At the HSE06 level, Al5CuCo4 [P4/mmm] shows a near-Fermi-level density of states (DOS, window half-width ≈ 0.2 eV) of 0.221 states/eV per atom.
At the DD-r2SCANH level, a neutral K vacancy defect (Vac_K) in LiK2Sb [Cmcm] (32 atoms/cell) shows a calculated max. energy gap near EF of 1.266 eV and a maximum atom-resolved spin moment of 0.183 μB.
According to PBEsol, N substituting for O in Fr2WOCl5 [I4mm] (1 in 4) (remark: doubtful: the cell isn't fully relaxed) has a near-Fermi-level density of states (DOS, window half-width ≈ 0.4 eV) of 0.277 states/eV per atom.
According to r2SCAN, the (100) face of GaAg2Sr2 [C2/c] (5.0 Å thick film) has an E_surf of 0.60 J m⁻².
According to HSE06, the (101) surface of MnCo5 [P4/mmm] (4.7 Å film) has a calculated band-gap energy of 0.00 eV.
At the r2SCAN+rVV10 level, the neutral Cu interstitial (Cu_i) in chromium sulfide chloride [Pmmn] (24 atoms/cell) shows a total magnetization of the cell of 25 μB and a maximum atom-resolved spin moment of 3.030 μB.
At the PBEsol level, a neutral Ti-on-Mo antisite in TiMoAlN [P-3m1] (32-atom cell) shows a near-Fermi-level density of states (DOS, window half-width ≈ 0.4 eV) of 0.504 states/eV per atom.
According to HISS, the (010) surface of Ca3YZr2N6 [C2/m] (15.1 Å film) has a calculated band-gap energy of 0.00 eV.
At the HSE06 level, Pb substituting for Pt in L12 TiPt3 [Pm-3m] (1 in 24) shows a near-Fermi-level density of states (DOS, window half-width ≈ 0.4 eV) of 0.625 states/eV per atom.
At the PBEsol level, Tl substituting for In (next to 4 In and 3 Ni) in Pd3Ni3In14 [R3m] (1 in 28) shows a near-Fermi-level density of states (DOS, window half-width ≈ 0.4 eV) of 0.265 states/eV per atom.
At the r2SCAN level, a neutral Cu-on-Ta antisite in TaRhCu4 [F-43m] (24-atom cell) shows a mean outward NN displacement Δr around the defect of 0.006 Å and a greatest distance moved by any host atom of 0.126 Å.
According to PBEsol, a neutral Y vacancy defect (Vac_Y) in ScLuY2O6 [P-6m2] (30 atoms/cell) has a total magnetization of the cell of 2.945 μB and a maximum atom-resolved spin moment of 0.398 μB.
According to PBEsol, the (11-20) surface of InSnSb [R3m] (6.3 Å film) has an E_surf of 0.37 J m⁻².
According to r2SCAN+rVV10, Hf3Se2 [I4/mmm] has a near-Fermi-level density of states (DOS, window half-width ≈ 0.2 eV) of 0.293 states/eV per atom.
At the GW (G₀W₀@r2SCAN) level, Mn substituting for Ta (Mn_Ta) in Ta2Ba4O9 [P63/m] (substituted fraction x = 1/4) (remark: doubtful) shows a calculated max. energy gap near EF of 1.753 eV.
According to SCAN, Pd2MnO6 [P-31m] has a calculated band-gap energy of 1.32 eV.